[ωB97X-D3(BJ)] gaseous CF3CH2OH⁺, doublet, cation of: 2,2,2-trifluoroethanol: C-O bond distance = 1.303 Å, O-H bond distance = 0.975 Å, C-H bond distance = 1.092 Å, r(C-C) = 1.948 Å, C-F bond distance = 1.289 Å